Calculated properties

DFT (r2SCAN) run on HgCdSTe (112̄0) (R3m, no. 160), slab thickness = 8.9 Å finished: specific surface energy = 0.16 J/m2
DFT-PBEsol run on WMo3 (R-3m), (0001) surface, 4.5 Å film finished: specific surface energy = 3.45 J/m2
DFT-PBE run on L12 PdFe₃ (1 1 1) (Pm3̄m, no. 221), slab thickness = 6.5 Å finished: specific surface energy = 1.84 J/m2
DFT-PBE run on ZnHg₂Te₃ (0 1 0) (Imm2, no. 44), slab thickness = 13.7 Å finished: specific surface energy = 0.11 J/m2